Simulation summary

compound; case; functional; remark; result
reduced-density amorphous InGaZnO₄ (ρ = 4.75 g cm⁻³); "In atom (with a share of the trapped electrons; neighbours O at 2.14, 2.22 and 2.27 Å; nearest metal Ga at 3.00 Å; 1.71 Å from the defect) at an O vacancy holding one H (charge -1; as H on metal; the missing O was bonded to 2 In, 1 Ga and 1 Zn; nearest metals In at 1.7 Å, Ga at 2.0 Å, In at 2.4 Å, Zn at 2.7 Å and Zn at 3.4 Å)"; r²SCAN ΔSCF; "not checked against measurements; a learned potential made the glass; it may ionize in a larger cell; metals trap two of the electrons, and in HSE06 such forms are almost never as stable as charge +1; without the cell's charged background, about 0.2 eV higher per unit of positive charge"; In 3d binding energy relative to the average for indium in the defect-free film -0.46 eV
all-amorphous SiO₂-on-InGaZnO₄ stack; "In atom (bonded to 4 O at 2.12 to 2.18 Å and 1 N at 2.14 Å; bonded to the added N; 0.9 Å into the amorphous InGaZnO4 from the interface) at an O vacancy with added NH (charge 0; 1.6 Å into the amorphous InGaZnO4 from the interface) in a stack"; r²SCAN ΔSCF on HSE06 geometries; "atoms' shifts narrowly missed their lab check; one small model of the interface"; XPS binding-energy shift of In 3d from the same atom's defect-free value -0.15 eV
amorphous oxide with a metal composition of In:Ga:Zn = 2:3:1; "In atom (with a share of the trapped electrons; neighbours O at 2.18, 2.20, 2.28, 2.45 and 2.45 Å; nearest metal Ga at 2.65 Å; 4.14 Å from the defect) at interstitial H (charge -1; as a hydroxyl; nearest metals Ga at 2.4 Å, Zn at 2.6 Å, In at 2.8 Å, Ga at 3.0 Å and Ga at 3.1 Å)"; r²SCAN ΔSCF; "not checked against measurements; a learned potential made the glass; metals trap two of the electrons, and in HSE06 such forms are almost never as stable as charge +1; includes a lasting rearrangement of the glass; without the cell's charged background, about 0.2 eV higher per unit of positive charge"; In 3d binding energy relative to the average for indium in the defect-free film -0.07 eV